Simulation summary

Compound  Space group  Theory  Result
Ag3 Al5 Ca2  P-4m2  DFT (r2SCAN)  width of the hyperbolic region 0.00 eV; mean imaginary dielectric constant ε₂ due to interband transitions at wavelengths of 800 to 2500 nm 29
Ce1 Na3 Sc3 Se8  R-3m  r2SCAN with spin–orbit coupling  split-off energy Δ_so 0.32 eV; spin splitting ΔE_VB 0.00 meV; spin-splitting coefficient α_VB 0.00 eV Å; spin-orbit-induced spin splitting in the conduction band 0.00 meV; spin-splitting coefficient α for conduction electrons 0.00 eV Å
Au4 La3 Sr1  P4/mmm  DFT (r2SCAN)  λ_dip (reflectance) 400 nm; reflectance at the dip 20 %
Ga1 S4 V2  Imm2  DFT (r2SCAN)  Ga 4s partial density of states at the Fermi level per eV per Ga atom 0.032; Ga 4p partial density of states at the Fermi level per eV per Ga atom 0.059; V 3d partial density of states at the Fermi level per eV per V atom 0.52; S 3p partial density of states at the Fermi level per eV per S atom 0.045